Computed values

r2SCAN+rVV10 gives tetragonal P42/nmc HfO2 with Mn substituting 3.12% of the cation sites and charge-compensating vacancies on 1.56% of the O sites (unstressed, disorder represented by a single Hf31MnO63 quasirandom cell) a mean Bader charge on Mn atoms of 1.51 e, a mean Bader charge on Hf atoms of 2.74 e and a mean Bader charge on O atoms of -1.37 e.